InCu₃O₂ (No. 64), (110) surface, thickness t = 6.9 Å by HSEsol => electron affinity χ 4.02 eV
orthorhombic LuFeO3 (Pnma), (100) surface, 8.3 Å film by PBEsol+DMFT => max. long-lived d moment (PM state) 4.662 Bohr magnetons, maximum short-time (τ = 0) d-shell moment 4.693 Bohr magnetons
CaCuO₂ (No. 65), (110) surface, thickness t = 8.1 Å by r²SCAN+D3(BJ)-ATM => surface energy γ 1.53 J m-2
BaIrNiZn (No. 160), substitutional gold on the zinc site (AuZn), substituted fraction x = 1/8 by PBEsol => N(E) within ~0.4 eV of E_F 0.704 states/eV per atom
CsRbCd₂Sb₂ (No. 99) by MACE-MPA-0 (machine-learned potential) => arithmetic mean of the Voigt and Reuss shear moduli 8.64 GPa, E_Hill 22.20 GPa, elastic modulus C11 33.26 GPa, elastic modulus C12 10.35 GPa, elastic modulus C13 11.52 GPa, elastic modulus C33 23.20 GPa
Ti₇Co₃ (No. 186), neutral interstitial hydrogen (Hᵢ), simulation box of 40 atoms by r2SCAN => largest displacement of a host atom 0.058 angstrom
V3Ga2 (P4/mbm) by PET-OMat-S (machine-learned potential) => elastic modulus C44 125.5 GPa, isotropic Poisson ratio (VRH) 0.341
SrIrCoO₆ (No. 149), (11-20) surface, thickness t = 7.6 Å by PBEsol (remark: doubtful) => surface energy γ 1.04 J m-2
RhSi₂ (No. 64), neutral missing rhodium atom (VRh), simulation box of 48 atoms by r2SCAN => N(E) within ~0.4 eV of E_F 0.293 states/eV per atom
CoCu2Al8 (C2/m), (001) surface, 14.9 Å film by r2SCAN => WF 4.26 eV
Y₆CoSb₂ (No. 189) by PBEsol => heat of formation -0.64 eV atom⁻¹
CdHgZn2Se4 (Pmm2), Li substituting for Hg, 1 in 4 by PBEsol => substitution energy -0.96 eV